{"formula": "SiO2/Si0.5Ge0.5(001) strained to Si", "case": "O atom (bonded to 1 H at 1.05 Å and 2 Si at 1.72 to 1.73 Å; bonded to the added H; 4.2 Å into the amorphous SiO2 from the interface) at interstitial H (charge +1; 4.8 Å into the amorphous SiO2 from the interface) in a stack", "xc": "r²SCAN ΔSCF on HSE06 geometries", "remark": "atoms' shifts narrowly missed their lab check; one small model of the interface; the alloy is an ordered stand-in", "XPS binding-energy shift of O 1s from the same atom's defect-free value [eV]": 3.10}
{"formula": "hydroxylated wurtzite ZnO(0001) (5.6 bridging OH/nm²)", "case": "O atom (in C5H7O2; bonded to C, and to Zn of the surface; one of 2 alike) of reacted acetylacetone (enol) (split into C5H7O2 (on Zn) and H (on O)), adsorption density 0.92 nm⁻²", "xc": "PBEsol ΔSCF on r²SCAN+rVV10 geometries", "remark": "not checked against measurements; the slab has an unscreened polarization field; other products may be lower", "ΔEB(O 1s) vs. C-bound O in Hacac(g) [eV]": -2.35}
{"formula": "low-density a-InGaZnO4 model with ρ = 4.75 g·cm⁻³", "case": "O atom (of a hydroxyl; neighbours Zn at 2.02 Å (which has 4 O), Zn at 2.12 Å (4 O), In at 2.15 Å (5 O); H at 0.978 Å; 0.98 Å from the defect) at interstitial H (charge +1; as a hydroxyl; nearest metals Zn at 2.3 Å, Zn at 2.4 Å, In at 2.6 Å, Zn at 2.7 Å and Ga at 2.9 Å)", "xc": "r²SCAN ΔSCF", "remark": "a learned potential made the glass; without the cell's charged background, about 0.2 eV higher per unit of positive charge", "O 1s core-level shift (CLS) from the mean O binding energy in the pristine film [eV]": 1.75}
{"formula": "rutile GeO2", "sg": "P42/mnm", "case": "Y on Ge's site, charge -1, atom: O with 2 Ge at 1.82 Å and 1 Y at 2.13 Å, 2.1 Å from the defect", "xc": "PBEsol ΔSCF on r²SCAN geometries", "remark": "such values missed their lab check", "O 1s core-level shift (CLS) referenced to the ideal bulk crystal [eV]": -1.06}
{"formula": "non-crystalline In-Ga oxide of metal composition In:Ga = 3:1", "case": "O atom (neighbours Ga at 1.91 Å (which has 5 O), Ga at 1.92 Å (5 O), In at 2.13 Å (5 O); H at 2.28 Å; 2.28 Å from the defect) at interstitial H (charge -1; as H on metal; nearest metals In at 1.7 Å, Ga at 2.3 Å, In at 3.0 Å, Ga at 3.2 Å and Ga at 3.2 Å)", "xc": "r²SCAN ΔSCF", "remark": "not checked against measurements; a learned potential made the glass; the structure isn't a minimum in HSE06; usually not the lowest form at this charge; includes a lasting rearrangement of the glass; without the cell's charged background, about 0.2 eV higher per unit of positive charge", "O 1s core-level shift (CLS) from the mean O binding energy in the pristine film [eV]": 0.34}
{"formula": "monoclinic HfO2(-111) hydroxylated to 2.3 bridged and 2.3 terminal OH groups/nm²", "case": "O atom (in C9H17HfN2O3; bonded to O and C) of the adsorbed product of the step O-Hf(C5H5)(NMe2)2* + O3 → O-Hf(C5H5)(NMe2)(NMeCH2-OOOH)* (earlier: HfCp(NMe2)3 binds at O-H and loses NMe2 as HNMe2), adsorption density 0.76 nm⁻²", "xc": "r²SCAN ΔSCF on r²SCAN+rVV10 geometries", "remark": "not checked against measurements; the product may have lower forms; less sure, as electrons probably drifted into a level that the hole pulls down", "chemical shift ΔEb of the oxygen 1s binding energy relative to oxygen bonded to oxygen in O3 vapour [eV]": -3.06, "ΔBE_final-state(O 1s) relative to O bonded to O in O3(g) [eV]": -2.18}
{"formula": "non-crystalline Ga-Zn oxide of metal composition Ga:Zn = 1:1", "case": "hydroxyl's O at interstitial H (charge +1)", "xc": "r²SCAN ΔSCF", "remark": "a learned potential made the glass; without the cell's charged background, about 0.2 eV higher per unit of positive charge; some sites include a lasting rearrangement of the glass", "O 1s XPS binding-energy shift from the element's mean in the defect-free film (7-site average) [eV]": 1.51, "lowest of 7 site-resolved oxygen 1s binding-energy shifts, with the oxygen mean in the defect-free film taken as zero [eV]": 1.05, "O 1s core-level shift (CLS) from the mean O 1s BE of the defect-free film, maximum across 7 sites [eV]": 1.99}
{"formula": "amorphous 5:1:3 indium-gallium-zinc oxide", "case": "O atom (neighbours Ga at 1.82 Å (which has 4 O), Ga at 1.87 Å (3 O), Zn at 2.04 Å (5 O); 3.13 Å from the defect) at an O vacancy (charge 0; the missing O was bonded to 1 Ga and 2 Zn; nearest metals Ga at 1.6 Å, Zn at 1.7 Å, Zn at 1.8 Å, In at 3.0 Å and Ga at 3.4 Å)", "xc": "LAK ΔSCF on r²SCAN geometries", "remark": "not checked against measurements; a learned potential made the glass", "O 1s core-level shift (CLS) from the mean O binding energy in the pristine film [eV]": 0.07}
{"formula": "HfSiO4", "sg": "I41/amd", "case": "La on Hf's site, charge -1, atom: O with 1 Si at 1.60 Å, 1 Hf at 2.14 Å and 1 La at 2.31 Å, 2.3 Å from the defect", "xc": "HSE06 ΔSCF on r²SCAN geometries", "remark": "such values missed their lab check", "O 1s core-level shift (CLS) referenced to the ideal bulk crystal [eV]": -0.72}
{"formula": "O-precovered Ru(0001) (0.25 ML, hcp sites, 2×2)", "case": "O atom (bonded to C, and to Ru of the surface) of intact adsorbed HCOOH, adsorption density 0.99 nm⁻²", "xc": "r²SCAN ΔSCF on r²SCAN+rVV10 geometries", "remark": "not checked against measurements", "O 1s core-level shift (CLS) from O bound to C in gas-phase HCOOH after conversion to the vacuum scale by adding the adsorbate-free surface's work function [eV]": -1.44, "initial-state contribution to the oxygen 1s chemical shift from oxygen bonded to carbon in HCOOH vapour, corrected by adding the adsorbate-free substrate's work function [eV]": 1.79, "final-state component ΔE_final of the O 1s shift from O bonded to C in HCOOH gas, after addition of the work function of the surface without adsorbate [eV]": -3.23}
{"formula": "Al2O3 on cation-terminated In0.5Ga0.5As(001)", "case": "O atom (bonded to 4 Al at 1.86 to 2.05 Å; 5.2 Å from the defect's centre; 5.2 Å into the amorphous Al2O3 from the interface) at an O vacancy (charge +2; 5.8 Å into the amorphous Al2O3 from the interface) in a stack", "xc": "HSE06 ΔSCF", "remark": "atoms' shifts narrowly missed their lab check; one small model of the interface; the alloy is an ordered stand-in; atoms move off their sites", "O 1s core-electron binding energy shift (ΔCEBE), zeroed at the interior average of the amorphous Al2O3 film without the defect [eV]": 1.59}
{"formula": "Cl-terminated Si(100)-(2×1) (one Cl per dimer atom)", "case": "O atom (in C2HF3O2; bonded to H and C) of reacted CF3COOH (inserted into a surface Si-Si bond), adsorption density 0.85 nm⁻²", "xc": "HSE06 ΔSCF on r²SCAN+rVV10 geometries", "remark": "not checked against measurements; other products may be lower", "O 1s core-level shift with respect to the O atom bound to H and C in gaseous CF3COOH [eV]": -2.63}
{"formula": "monoclinic HfO2(010) sandwiched between TiN(001) electrodes with an excess of 7.5 O atoms/nm²", "case": "O atom (bonded to 1 Si at 1.73 Å and 3 Hf at 2.26 to 2.27 Å; bonded to the added Si; 4.4 Å into the monoclinic HfO2(010) from the electrode's outer plane) at Si on Hf's site (3.4 Å into the monoclinic HfO2(010) from the electrode's outer plane) in a stack", "xc": "r²SCAN ΔSCF", "remark": "atoms' shifts narrowly missed their lab check; one small model of the interface; the shift's zero is unsure by a few tenths of an eV", "ΔEB(O 1s) with respect to the mean EB 3 to 5.5 Å from the metal in monoclinic HfO2(010) without the defect [eV]": 1.10}
{"formula": "amorphous In-Zn oxide (In:Zn = 5:1)", "case": "O atom (neighbours In at 2.07 Å (which has 6 O), In at 2.07 Å (5 O), In at 2.11 Å (6 O)), defect-free, quenched sample 1", "xc": "r²SCAN ΔSCF", "remark": "not checked against measurements; a learned potential made the glass", "O 1s core-level shift (CLS) from the mean O binding energy in the pristine film [eV]": -0.34}
{"formula": "hafnium zirconium oxide (HfZrO4)", "sg": "Pc", "case": "zirconium–oxygen divacancy, polar orthorhombic phase, Hf and Zr in alternate (001) planes, charge -2, on the O site with 2 Zr at 2.04 to 2.16 Å and 1 Hf at 2.13 Å, atom: O with 2 Hf at 2.06 to 2.08 Å and 1 Zr at 2.12 Å, 2.3 Å from the defect", "xc": "r²SCAN ΔSCF", "remark": "such values missed their lab check", "O 1s core-level shift relative to the same site in the perfect crystal [eV]": -1.12, "O 1s core-level binding energy shift relative to the average over O sites in the perfect crystal [eV]": -0.90, "initial-state contribution to the O 1s core-level shift relative to the same site in the perfect crystal [eV]": -1.08, "core-hole screening component of the oxygen 1s XPS chemical shift vs. the same crystallographic site in the defect-free crystal [eV]": -0.04}
{"formula": "amorphous In-Ga-Zn oxide (In:Ga:Zn = 2:1:3)", "case": "O atom (neighbours Zn at 1.90 Å (which has 4 O), Zn at 1.99 Å (5 O), In at 2.18 Å (5 O), Ga at 2.19 Å (5 O)), defect-free, quenched sample 2", "xc": "r²SCAN ΔSCF", "remark": "not checked against measurements; a learned potential made the glass", "O 1s core-level shift (CLS) from the mean O binding energy in the pristine film [eV]": -0.55}
{"formula": "amorphous In2O3", "case": "O atom (neighbours In at 2.15 Å (which has 5 O), In at 2.17 Å (5 O), In at 2.25 Å (5 O), In at 2.37 Å (6 O); 3.68 Å from the defect) at an O vacancy holding one H (charge -1; as H on metal; the missing O was bonded to 3 In; nearest metals In at 2.1 Å, In at 2.4 Å, In at 2.5 Å, In at 3.2 Å and In at 3.6 Å)", "xc": "LAK ΔSCF on r²SCAN geometries", "remark": "not checked against measurements; a learned potential made the glass; it may ionize in a larger cell; metals trap two of the electrons, and in HSE06 such forms are almost never as stable as charge +1; includes a lasting rearrangement of the glass; without the cell's charged background, about 0.2 eV higher per unit of positive charge", "O 1s core-level shift (CLS) from the mean O binding energy in the pristine film [eV]": -0.45}
{"formula": "bare (111)-oriented copper surface", "case": "O atom (in MoO2; bonded to Mo, and to Cu of the surface) of the adsorbed product of the step MoO2Cl* → MoO2* + Cl* (earlier: MoO2Cl2 dissociates at its bond to Cl), adsorption density 1.14 nm⁻²", "xc": "RPBE ΔSCF on r²SCAN+rVV10 geometries", "remark": "not checked against measurements; the product may have lower forms", "O 1s core-level shift (CLS) from O bound to Mo in gas-phase MoO2Cl2 after conversion to the vacuum scale by adding the adsorbate-free surface's work function [eV]": -4.11}
{"formula": "amorphous InGaZnO4 capped with amorphous HfO2", "case": "O atom (bonded to 1 Ga at 1.84 Å and 2 In at 2.12 to 2.17 Å; 5.5 Å from the defect's centre; 3.4 Å into the amorphous InGaZnO4 from the interface) at an O vacancy (charge 0; 6.5 Å into the amorphous InGaZnO4 from the interface) in a stack", "xc": "PBEsol ΔSCF on HSE06 geometries", "remark": "atoms' shifts narrowly missed their lab check; one small model of the interface", "XPS binding-energy shift of O 1s from the same atom's defect-free value [eV]": -0.08, "initial-state term of ΔEB(O 1s) relative to the same atom in the defect-free model [eV]": -0.05, "final-state contribution to the O 1s core-level shift relative to the same atom without the defect [eV]": -0.03}
{"formula": "bare, unpassivated (-111) surface of the monoclinic polymorph of ZrO2", "case": "O atom (in C5HF6O2; bonded to C, and to Zr of the surface; one of 2 alike) of reacted hexafluoroacetylacetone (enol) (split into C5HF6O2 (on Zr) and H (on O)), adsorption density 0.75 nm⁻²", "xc": "r²SCAN ΔSCF on r²SCAN+rVV10 geometries", "remark": "not checked against measurements; other products may be lower", "core-level O 1s binding-energy shift (relative to O bonded to C in gaseous Hhfac) [eV]": -1.46, "initial-state part of the O 1s shift (relative to O bonded to C in gaseous Hhfac) [eV]": -0.02, "final-state (screening) part of the O 1s shift (relative to O bonded to C in gaseous Hhfac) [eV]": -1.44}
{"formula": "amorphous In-Ga-Zn oxide (In:Ga:Zn = 1:1:2)", "case": "O atom (neighbours Ga at 1.86 Å (which has 4 O), Zn at 2.04 Å (4 O), In at 2.13 Å (4 O), In at 2.46 Å (6 O); 2.4 Å from the defect) at an O vacancy holding one H (charge +1; as H on metal; the missing O was bonded to 1 In, 1 Ga and 2 Zn; nearest metals Zn at 2.0 Å, Zn at 2.0 Å, In at 2.2 Å, Ga at 2.5 Å and Zn at 3.4 Å)", "xc": "LAK ΔSCF on r²SCAN geometries", "remark": "not checked against measurements; a learned potential made the glass; without the cell's charged background, about 0.2 eV higher per unit of positive charge", "O 1s core-level shift (CLS) from the mean O binding energy in the pristine film [eV]": 0.57}
{"formula": "amorphous InGaZn4O7 capped with amorphous HfO2", "case": "O atom (bonded to 3 Hf at 2.08 to 2.10 Å; 5.4 Å into the amorphous HfO2 from the interface) in a stack", "xc": "PBEsol ΔSCF on HSE06 geometries", "remark": "atoms' shifts narrowly missed their lab check; one small model of the interface; includes this model's interface dipole", "core-level shift (CLS) of O 1s from its mean binding energy at interior sites of the amorphous InGaZn4O7 [eV]": -0.41, "initial-state O 1s CLS (vs. a-InGaZn4O7 interior average) [eV]": -0.79, "screening contribution to the O 1s binding energy shift relative to the average in the amorphous InGaZn4O7 interior [eV]": 0.38}
{"formula": "bare (111)-oriented iridium surface", "case": "O atom (bonded to C, and to Ir of the surface) of intact adsorbed EtCOOH, adsorption density 0.98 nm⁻²", "xc": "r²SCAN ΔSCF on r²SCAN+rVV10 geometries", "remark": "not checked against measurements", "core-level O 1s binding-energy shift (relative to O bonded to C in gaseous EtCOOH, after adding the adsorbate-free surface's work function) [eV]": -0.36, "initial-state part of the O 1s shift (relative to O bonded to C in gaseous EtCOOH, after adding the adsorbate-free surface's work function) [eV]": 2.70, "final-state (screening) part of the O 1s shift (relative to O bonded to C in gaseous EtCOOH, after adding the adsorbate-free surface's work function) [eV]": -3.06}
{"formula": "a-SiO2 with F coverage of 4.1 nm⁻²", "case": "O atom (in C4H12HfO4; bonded to C and Hf; one of 3 alike) of reacted Hf(OMe)4 (split into C3H9HfO3 (on O) and CH3O (on Si)), adsorption density 0.69 nm⁻²", "xc": "r²SCAN ΔSCF on r²SCAN+rVV10 geometries", "remark": "not checked against measurements; one small patch, and a learned potential made the glass; the surface is metastable, as it has a lower form; other products may be lower", "EB(O 1s) − EB(O 1s of O bonded to C and Hf in Hf(OMe)4 gas) [eV]": -0.01, "initial-state part of the O 1s shift (relative to O bonded to C and Hf in gaseous Hf(OMe)4) [eV]": 0.81, "final-state (screening) part of the O 1s shift (relative to O bonded to C and Hf in gaseous Hf(OMe)4) [eV]": -0.82}